Simulation summary

The point defect Vac_Nb[0] in Al₂Ru₄NbTi (P4/mmm) (32-atom simulation cell, with respect to the elemental phases) was studied in r2SCAN, where its defect formation enthalpy ΔHf equals 5.10 eV.
Within optB88-vdW, the point defect Vac_W[0] (next to 6 Ge and 4 Si) in ordered WGe₀.₇₅Si₁.₂₅ (Amm2) (24-atom simulation cell, with respect to the elemental phases) (remark: doubtful: it includes the strain energy of another functional's geometry) is found to have a defect formation enthalpy ΔHf of 1.85 eV.
The point defect Vac_Ca[0] in AlLaCaO₄ (I4mm) (35-atom simulation cell, with respect to the elemental phases) was studied in rSCAN (remark: doubtful: it includes the strain energy of another functional's geometry), where its defect formation enthalpy ΔHf equals 9.18 eV.
Within WC, a neutral Ga-on-Sb antisite (next to 2 Ga and 2 In) in In2GaAlSb4 (P-4m2) (32-atom cell, from the pure elements) (remark: doubtful: it includes the strain energy of another functional's geometry) is found to have a defect formation enthalpy ΔHf of 1.08 eV.